DFT results

[DFT-r2SCAN] Ba2YCu5S6 [C2/m]: centre of the most intense infrared absorption band = 195 cm-1, I_IR of the strongest band = 1069 km/mol, infrared intensity sum = 3822 km/mol, highest LO frequency of the IR-active modes = 386 cm-1
[DFT-r2SCAN] lithium hexafluoroniobate [R3̄]: centre of the most intense infrared absorption band = 597 cm-1, I_IR of the strongest band = 1070 km/mol, infrared intensity sum = 3080 km/mol, highest LO frequency of the IR-active modes = 716 cm-1
[r2SCAN+rVV10 and r2SCAN] alpha-zinc chloride: centre of the most intense infrared absorption band = 267 cm-1, I_IR of the strongest band = 180 km/mol, infrared intensity sum = 374 km/mol, highest LO frequency of the IR-active modes = 327 cm-1
[DFT-r2SCAN] Mg₃NP [P4/mbm]: centre of the most intense infrared absorption band = 557 cm-1, I_IR of the strongest band = 1448 km/mol, infrared intensity sum = 5235 km/mol, highest LO frequency of the IR-active modes = 652 cm-1
[r2SCAN and HSE06] Gd₅La₃O₁₂ [I2₁2₁2₁]: centre of the most intense infrared absorption band = 320 cm-1, I_IR of the strongest band = 2555 km/mol, infrared intensity sum = 17247 km/mol, highest LO frequency of the IR-active modes = 583 cm-1
[r2SCAN+rVV10 and HSE06] Mg4MnSe5 [Cm]: centre of the most intense infrared absorption band = 277 cm-1, I_IR of the strongest band = 710 km/mol, infrared intensity sum = 2595 km/mol, highest LO frequency of the IR-active modes = 341 cm-1
[DFT-r2SCAN] La₄O₉Sr₃ [Cc]: centre of the most intense infrared absorption band = 198 cm-1, I_IR of the strongest band = 2090 km/mol, infrared intensity sum = 13528 km/mol, highest LO frequency of the IR-active modes = 542 cm-1
[DFT-r2SCAN] 6H-perovskite Ba₃MgO₉Sb₂: centre of the most intense infrared absorption band = 295 cm-1, I_IR of the strongest band = 1892 km/mol, infrared intensity sum = 9464 km/mol, highest LO frequency of the IR-active modes = 747 cm-1
[r2SCAN and HSE06] CuMg₂O₈P₂ [P1̄]: centre of the most intense infrared absorption band = 970 cm-1, I_IR of the strongest band = 1590 km/mol, infrared intensity sum = 8050 km/mol, highest LO frequency of the IR-active modes = 1203 cm-1
[DFT-r2SCAN] BiCa₄OP [I4mm]: centre of the most intense infrared absorption band = 378 cm-1, I_IR of the strongest band = 1271 km/mol, infrared intensity sum = 4495 km/mol, highest LO frequency of the IR-active modes = 418 cm-1
[r2SCAN+rVV10 and r2SCAN] Sr2MgP2 [Cmc21]: centre of the most intense infrared absorption band = 329 cm-1, I_IR of the strongest band = 444 km/mol, infrared intensity sum = 2469 km/mol, highest LO frequency of the IR-active modes = 375 cm-1
[r2SCAN+rVV10 and HSE06] C6H4Cl2N2NiO [P2/c]: centre of the most intense infrared absorption band = 752 cm-1, I_IR of the strongest band = 176 km/mol, infrared intensity sum = 1034 km/mol, highest LO frequency of the IR-active modes = 3227 cm-1
[DFT-r2SCAN] Rb2Sn(IO3)6 [R-3]: centre of the most intense infrared absorption band = 697 cm-1, I_IR of the strongest band = 6347 km/mol, infrared intensity sum = 16974 km/mol, highest LO frequency of the IR-active modes = 834 cm-1
[r2SCAN+rVV10 and r2SCAN] lead(II) sulfide [I4/mmm]: centre of the most intense infrared absorption band = 54 cm-1, I_IR of the strongest band = 1420 km/mol, infrared intensity sum = 1543 km/mol, highest LO frequency of the IR-active modes = 269 cm-1; vs experiment: PbS (cubic, Fm-3m): zone-centre LO phonon = 223 cm⁻¹
[DFT-r2SCAN] MgS₂Zn [P4̄m2]: centre of the most intense infrared absorption band = 272 cm-1, I_IR of the strongest band = 463 km/mol, infrared intensity sum = 1324 km/mol, highest LO frequency of the IR-active modes = 423 cm-1
[DFT-r2SCAN] Ag₂GeMgO₄ [I4̄]: centre of the most intense infrared absorption band = 475 cm-1, I_IR of the strongest band = 1141 km/mol, infrared intensity sum = 3879 km/mol, highest LO frequency of the IR-active modes = 786 cm-1